Computed values

Crystal  Symmetry  System  experiment  Method  Result
AuBiSSe  R3m  at 3 GPa  -  PBEsol  cell parameter a 4.093 Å; lattice constant c 22.98 Å; ρ 7.723 g cm⁻³; ⟨dNN⟩ 2.399 Å; mean bond length between the Bi site and its 6 nearest neighbours 2.818 Å
EuCuAlF6  P-31c  -  -  PBE+U  cell parameter a 5.474 Å; lattice constant c 10.10 Å
Sr5Bi3  P6_3/mcm  +0.75% strain applied along the [11-20] axis  unstrained Sr5Bi3 (Mn5Si3 type, P63/mcm): a = 9.63, c = 7.67 Å, density 5.77 g/cm³ (X-ray diffraction)  PBEsol  cell parameter a 9.648 Å; lattice constant c 7.394 Å; ρ 5.908 g cm⁻³; ⟨dNN⟩ 3.362 Å; minimum first-shell distance around Sr 3.308 Å; longest Sr–X distance (X = first-shell neighbor) 4.122 Å
Rb2VFeF8  P2/c  -  -  PBE+U  cell parameter a 7.757 Å; b 6.470 Å; lattice constant c 10.96 Å; lattice angle β of the conventional cell 134.9 °
MgCd2ZnTe4  Cm  +0.5% strain applied along the [001] axis  -  PBE  cell parameter a 15.17 Å; b 4.573 Å; lattice constant c 7.991 Å; ρ 5.017 g cm⁻³; ⟨dNN⟩ 2.763 Å; minimum first-shell distance around Zn 2.682 Å
ordered In2S2.5Se0.5  C2  at 4 GPa  -  PBE  cell parameter a 11.48 Å; b 6.600 Å; lattice constant c 7.058 Å; ρ 5.219 g cm⁻³; ⟨dNN⟩ 2.549 Å; minimum first-shell distance around S 2.528 Å
Ir2CoNi5Si8  Pm  +2% strain applied along the [010] axis  -  PBE  cell parameter a 5.219 Å; b 3.405 Å; lattice constant c 11.60 Å; ρ 7.747 g cm⁻³; ⟨dNN⟩ 2.309 Å; minimum first-shell distance around Co 2.269 Å
CuZnInSb2  Pmmm  at 3 GPa  -  PBE  cell parameter a 3.086 Å; b 3.875 Å; lattice constant c 9.410 Å; ρ 7.192 g cm⁻³; ⟨dNN⟩ 2.725 Å; minimum first-shell distance around In 3.052 Å